Calculated properties

crystal & space group & system & functional & remark & result \\
\hline
strontium calcium bismuth oxide SrCaBi$_{2}$O$_{6}$ & #146 & - & r²SCAN & doubtful: this method may have relaxed the cell to another structure than the given one & average volume per atom 15.5 Å3/atom \\
L12 FeNi$_{3}$ & #221 & Nb incorporated on the Ni sublattice, 1-in-24 replacement & PBEsol & - & D(E) averaged from about 0.4 eV below to about 0.4 eV above E$_{F}$ 0.914 states/eV per atom; spin polarization near the Fermi level -54.36 %; net magnetic moment of the simulation cell (spin only) 34.92 μ_B; largest single-site spin moment (m$_{max}$) 2.853 μ_B \\
ferropseudobrookite (Ti$_{2}$FeO$_{5}$) & - & (001) slab, thickness t = 5.0 Å & HSE06 & - & magnetic moment per atom 0.50 μB per atom \\
gadolinium cobalt aluminum germanide Gd$_{2}$CoAl$_{4}$Ge$_{2}$ & #139 & - & PBEsol+DMFT & - & maximum long-time d-shell magnetic moment in the paramagnetic phase 0.041 μ_B; maximum instantaneous local moment of a d shell 1.297 μ_B; ratio of the quasiparticle effective mass to the band mass 1.048 \\
Y2PtTe & R-3m & (11-20) surface, 10.2 Å film & r²SCAN & - & γ$_{surf}$ 1.00 J m-2 \\
Y-Sc-Rh-Pt compound YScRhPt & #99 & - & r²SCAN & - & a-axis length 3.345 Å; lattice constant c 6.726 Å \\
zirconium ruthenium silicide ZrRu$_{2}$Si$_{2}$ & - & (100) film, thickness: approx. 8 Å, indexing: ordered cell & PBEsol & - & a-axis length 4.050 Å; b 9.333 Å; ⟨d$_{NN}$⟩ 2.450 Å; z$_{max}$ − z$_{min}$ of the atomic positions 6.196 Å \\
MnCaAsH & #129 & neutral missing Ca atom, supercell of 32 atoms & PBEsol+DMFT & - & maximum long-time d-shell magnetic moment in the paramagnetic phase 3.588 μ_B; maximum instantaneous local moment of a d shell 3.747 μ_B \\
Cs-Na-Bi compound CsNa$_{2}$Bi & #225 & (110) slab, thickness t = 8.6 Å & SevenNet-l3i5 (machine-learned potential) & - & γ$_{surf}$ 0.05 J m-2 \\
Sr-Pt-Ga compound SrPtGa$_{3}$ & #107 & - & SG4 & - & D(E) averaged from about 0.4 eV below to about 0.4 eV above E$_{F}$ 0.428 states/eV per atom \\
Au4In4Te7Se & Cm & - & MACE-MPA-0+D3(BJ) (machine-learned potential) & - & bulk modulus B 29 GPa \\
tungsten molybdenum nitride WMo$_{5}$N$_{3}$ & #156 & neutral Mo-on-W antisite, supercell of 36 atoms & r2SCAN+SOC & - & D(E) averaged from about 0.4 eV below to about 0.4 eV above E$_{F}$ 0.552 states/eV per atom \\
Ge$_{5}$Si$_{2}$ & #44 & - & BLYP & - & calculated maximum gap around the Fermi energy 0.536 eV; calculated E$_{gap}$ (HOMO-LUMO) 0.536 eV \\
Ca-Au-Zn compound Ca$_{2}$Au$_{3}$Zn$_{6}$ & #189 & - & r2SCAN+SOC & doubtful: it includes the strain energy of another functional's geometry & E$_{form}$ -0.44 eV atom⁻¹ \\
Ti-Ru-Zn compound Ti$_{3}$RuZn$_{2}$ & #123 & (101) slab, thickness t = 8.8 Å & r²SCAN & - & γ$_{surf}$ 2.31 J m-2 \\
Rh-Pd-Sn compound Rh$_{2}$PdSn & #139 & neutral missing Pd atom, supercell of 32 atoms & r²SCAN & - & avg. 1NN radial relaxation around the defect (+ outward, − inward) -0.022 Å; maximum displacement of a host atom from its unrelaxed position 0.074 Å \\
Nb-Rh-Co compound Nb$_{2}$RhCo & #123 & neutral Nb-on-Co antisite, supercell of 32 atoms & PBEsol+DMFT & - & maximum long-time d-shell magnetic moment in the paramagnetic phase 0.275 μ_B; maximum instantaneous local moment of a d shell 1.736 μ_B \\
yttrium scandium indium nitride YSc$_{4}$In$_{2}$N$_{7}$ & #12 & - & N12 & - & calculated maximum gap around the Fermi energy 0.804 eV; calculated E$_{gap}$ (HOMO-LUMO) 0.804 eV \\
zinc chromium aluminum sulfide ZnCrAlS$_{4}$ & #74 & neutral Cr-on-Al antisite, supercell of 28 atoms & r²SCAN & - & calculated maximum gap around the Fermi energy 1.369 eV; calculated E$_{gap}$ (HOMO-LUMO) 1.369 eV \\
cobalt zinc germanide Co$_{3}$Zn$_{2}$Ge$_{2}$ & #166 & - & LDA & - & D(E) averaged from about 0.4 eV below to about 0.4 eV above E$_{F}$ 0.706 states/eV per atom \\
Hf2TiS4Se2 & Cm & - & r2SCAN+D3(BJ) & - & average volume per atom 22.2 Å3/atom \\
Au-Zn-In compound Au$_{4}$Zn$_{3}$In & #123 & neutral missing Zn atom (site 1 of 3), pure-element reservoirs, 32-atom supercell & r2SCAN+D3(BJ)-ATM+SOC & - & formation energy 0.44 eV \\
LiPoO$_{2}$Br (001) surface & #11 & thickness t = 14.3 Å & HSE06 & - & ionization potential (IP) 6.52 eV \\
ZnSr$_{2}$NAs & #11 & - & r²SCAN & - & E$_{form}$ -0.99 eV atom⁻¹ \\
lanthanum germanide La$_{4}$Ge$_{3}$ & #220 & - & HSE12 & doubtful & D(E) averaged from about 0.4 eV below to about 0.4 eV above E$_{F}$ 0.263 states/eV per atom \\
tin telluride SnTe$_{2}$ & #186 & S incorporated on the Te sublattice (site 1 of 2), 1-in-16 replacement & r²SCAN & - & D(E) averaged from about 0.4 eV below to about 0.4 eV above E$_{F}$ 0.415 states/eV per atom \\
calcium palladium antimonide Ca$_{2}$Pd$_{6}$Sb$_{3}$ & #189 & (10$\bar{1}$0) slab, thickness t = 19.7 Å & v2-sregTM & doubtful & D(E) averaged from about 0.2 eV below to about 0.2 eV above E$_{F}$ 0.377 states/eV per atom \\
Ca-Pd-Cu-Al compound Ca$_{2}$PdCuAl$_{4}$ & #38 & neutral missing Ca atom (next to 10 Al and 3 Pd), supercell of 32 atoms & HISS & - & D(E) averaged from about 0.4 eV below to about 0.4 eV above E$_{F}$ 0.324 states/eV per atom \\
AlIn$_{3}$NP$_{3}$ & #160 & neutral missing P atom (site 2 of 6), pure-element reservoirs, 48-atom supercell & PBEsol & - & formation energy 3.44 eV \\
Na$_{6}$P$_{2}$SbSe$_{7}$ & #160 & dopants far apart & r²SCAN & - & net magnetic moment of the simulation cell (spin only) 2 μ_B; largest single-site spin moment (m$_{max}$) 0.390 μ_B; pairwise interaction energy ΔE$_{int}$ (positive = repulsive) -0.092 eV \\
cadmium mercury zinc sulfide Cd$_{2}$HgZn$_{2}$S$_{5}$ & #8 & - & PBEsol & - & lowest zone-centre optic mode frequency (negative when imaginary) 29.25 cm^-1 \\
zinc-blende BeS & F-43m & Br substituting for S, 6.25% Br & PBEsol & doubtful & net magnetic moment of the simulation cell (spin only) 0.109 μ_B; largest single-site spin moment (m$_{max}$) 0.003 μ_B \\